Computed values

According to ωB97M-V//r2SCAN+rVV10, the reaction O-H* + butanal → O-(butanal·H)* on hydroxylated m-ZrO2(-111) with 4.5 bridging OH/nm² (cell footprint 1.33 nm²) (remark: not checked against measurements) has a reaction energy (from the separated reactants to the adsorbed products) of -0.61 eV.